Computed values

Calculations on BiMg₂O₄ in Fd3̄m, cubic with r2SCAN yield a mean Bader charge (Bi) of 2.04 e, a mean Bader charge (Mg) of 1.76 e and a mean Bader charge (O) of -1.39 e.

With r2SCAN+rVV10 shifted to the HSE06 gap, we obtain for RbBaAs in Pnma, orthorhombic a refractive index at 589 nm (along a) of 3.33, a refractive index at 589 nm (along b) of 3.00 and a refractive index at 589 nm (along c) of 2.99.

With r2SCAN, we obtain for Ba₂ScPt₇As₃ in I4̄m2, tetragonal a reflectance (450 nm) of 45 %, a reflectance (550 nm) of 45 %, a reflectance (633 nm) of 53 % and a reflectance (650 nm) of 54 %.

Calculations on CaAuZn₂Sn in I4mm, tetragonal with r2SCAN yield a mean interband ε2 from 800 to 2500 nm of 13.

With r2SCAN+rVV10, we obtain for Sr6RhPd in C2/m a mean Bader charge (Sr) of 0.86 e, a mean Bader charge (Rh) of -2.85 e and a mean Bader charge (Pd) of -2.31 e.

With r2SCAN, we obtain for Sr₂CaAg₂Al₇ in R3̄m, rhombohedral a mean Bader charge (Sr) of 1.20 e, a mean Bader charge (Ca) of 1.41 e, a mean Bader charge (Ag) of -1.44 e and a mean Bader charge (Al) of -0.13 e.

With r2SCAN, we obtain for ScFeAl₄ in Pmma, orthorhombic a mean Bader basin volume (Sc) of 12.4 Å³, a mean Bader basin volume (Fe) of 31.5 Å³ and a mean Bader basin volume (Al) of 13.2 Å³.

With r2SCAN, we obtain for YMgPd₅Si₂ in P4/mmm, tetragonal a volume of 16.6 Å³/atom.